At the r²SCAN level, an In atom (bonded to 5 O; 3.94 Å from the defect) at interstitial H (charge +1; as a hydroxyl; nearest metals In at 2.5 Å, In at 2.6 Å, In at 2.6 Å, In at 2.7 Å and In at 3.2 Å) in In-Ga-Zn oxide (amorphous, 10:1:1 metal atomic ratio) (remark: such values missed their lab check, which had only other elements; a learned potential made the glass) shows a quadrupole coupling C_Q of ¹¹⁵In of 155 MHz and a field-gradient asymmetry η of 0.67. According to HSE06 on r2SCAN geometries, an In atom (bonded to 6 O at 2.14 to 2.46 Å) in In-Ga-Zn oxide (amorphous, 5:1:3 metal atomic ratio) (defect-free, quenched sample 5) (remark: such values missed their lab check, which had only other elements; a learned potential made the glass) has a quadrupole coupling C_Q of ¹¹⁵In of 151 MHz. According to r²SCAN, an In atom (bonded to 5 O; 2.70 Å from the defect) at an O vacancy with one H 2.3 Å away (charge -1; as H on metal; the missing O was bonded to 1 In and 2 Zn; the metals nearest to the vacant site are Zn at 1.5 Å, Zn at 1.6 Å, In at 1.8 Å, In at 3.0 Å and In at 3.7 Å) in amorphous In-Zn oxide (In:Zn = 5:1) (remark: such values missed their lab check, which had only other elements; a learned potential made the glass; it may ionize in a larger cell; metals trap two of the electrons, and in HSE06 such forms are almost never as stable as charge +1) has a quadrupole coupling C_Q of ¹¹⁵In of 226 MHz and a field-gradient asymmetry η of 0.23. According to r²SCAN, an In atom (neighbours O at 2.10, 2.10, 2.11, 2.14 and 2.28 Å; nearest metal In at 3.11 Å; 2.84 Å from the defect) at an O vacancy (charge +2; the missing O was bonded to 2 In and 1 Zn; nearest metals Zn at 2.3 Å, In at 2.3 Å, In at 2.8 Å, In at 3.1 Å and In at 3.2 Å) in In-Ga-Zn oxide (amorphous, 2:1:3 metal atomic ratio) (remark: such values missed their lab check, which had only other elements; a learned potential made the glass) has a quadrupole coupling C_Q of ¹¹⁵In of 328 MHz and a field-gradient asymmetry η of 0.31. According to r²SCAN, an In atom (bonded to 5 O at 2.02 to 2.21 Å) in amorphous In-Zn mixed oxide with a molar In-to-Zn ratio of 2:1 (defect-free, quenched sample 6) (remark: such values missed their lab check, which had only other elements; a learned potential made the glass) has a quadrupole coupling C_Q of ¹¹⁵In of 168 MHz and a field-gradient asymmetry η of 0.74. According to r²SCAN, an In atom (bonded to 6 O at 2.11 to 2.27 Å) in amorphous In-Ga oxide (In:Ga = 2:1) (defect-free, quenched sample 7) (remark: such values missed their lab check, which had only other elements; a learned potential made the glass) has a quadrupole coupling C_Q of ¹¹⁵In of -137 MHz and a field-gradient asymmetry η of 0.66. According to LAK on r2SCAN geometries, an In atom (bonded to 6 O; 3.65 Å from the defect) at an O vacancy holding two H (charge +2; as one H on metal and a hydroxyl; the missing O was bonded to 2 In and 2 Zn; nearest metals Zn at 1.9 Å, In at 2.1 Å, Zn at 2.6 Å, In at 3.0 Å and In at 3.6 Å) in amorphous In-Zn mixed oxide with a molar In-to-Zn ratio of 1:1 (remark: such values missed their lab check, which had only other elements; a learned potential made the glass; the sign means little, as η is near 1) has a quadrupole coupling C_Q of ¹¹⁵In of 132 MHz. At the LAK on r2SCAN geometries level, an In atom (bonded to 5 O and 1 H; to 6 O without the defect; 2.36 Å from the defect) (the lower in coupling of 2 such) at an O vacancy holding two H (charge +2; as one H on metal and a hydroxyl; the missing O was bonded to 2 In and 2 Ga; nearest metals Ga at 1.8 Å, In at 2.4 Å, Ga at 2.4 Å, In at 2.4 Å and Ga at 3.4 Å) in amorphous In-Ga mixed oxide with a molar In-to-Ga ratio of 3:1 (remark: such values missed their lab check, which had only other elements; a learned potential made the glass) shows a quadrupole coupling C_Q of ¹¹⁵In of -275 MHz. At the HSE06 on r2SCAN geometries level, an In atom (bonded to 6 O; 2.45 Å from the defect) at interstitial H (charge +1; as a hydroxyl; nearest metals Zn at 2.2 Å, In at 2.4 Å, In at 2.6 Å, Ga at 2.6 Å and In at 2.9 Å) in In-Ga-Zn oxide (amorphous, 3:1:1 metal atomic ratio) (remark: such values missed their lab check, which had only other elements; a learned potential made the glass) shows a quadrupole coupling C_Q of ¹¹⁵In of 173 MHz. At the LAK on r2SCAN geometries level, an In atom (bonded to 5 O; to 6 O without the defect; 2.12 Å from the defect) at an O vacancy (charge 0; the missing O was bonded to 4 In; nearest metals In at 2.0 Å, In at 2.1 Å, In at 2.3 Å, In at 2.8 Å and In at 3.4 Å) in In2O3 in the amorphous phase (remark: such values missed their lab check, which had only other elements; a learned potential made the glass; the structure isn't a minimum in HSE06; it may ionize in a larger cell) shows a quadrupole coupling C_Q of ¹¹⁵In of -98 MHz. According to LAK on r2SCAN geometries, an In atom (bonded to 5 O and 2 H; to 6 O without the defect; 1.96 Å from the defect) at an O vacancy holding two H (charge 0; as two H on metals; the missing O was bonded to 2 In and 1 Ga; nearest metals Ga at 2.0 Å, In at 2.0 Å, In at 2.2 Å, Ga at 3.2 Å and Ga at 3.4 Å) in amorphous In-Ga-Zn oxide (In:Ga:Zn = 3:2:1) (remark: such values missed their lab check, which had only other elements; a learned potential made the glass) has a quadrupole coupling C_Q of ¹¹⁵In of -154 MHz. According to r²SCAN, an In atom (bonded to 6 O; 3.23 Å from the defect) at an O vacancy holding one H (charge +1; as H on metal; the missing O was bonded to 3 In and 1 Zn; nearest metals In at 2.2 Å, In at 2.3 Å, Zn at 2.5 Å, In at 2.6 Å and Ga at 3.3 Å) in In-Ga-Zn oxide (amorphous, 4:1:1 metal atomic ratio) (remark: such values missed their lab check, which had only other elements; a learned potential made the glass) has a quadrupole coupling C_Q of ¹¹⁵In of 246 MHz and a field-gradient asymmetry η of 0.84.